Calculated properties

KBa3Ti4H4O8 (P4/mmm), double counting: following, bands: r2scan, kelvin: 600
functional: r2SCAN+DMFT at 600 K
change in resistivity ρ on lowering the assumed scattering rate from Γ to Γ/10: 41 %
electronic contribution to the thermal conductivity of the paramagnetic phase at 600 K (DMFT): 4.8 W/m·K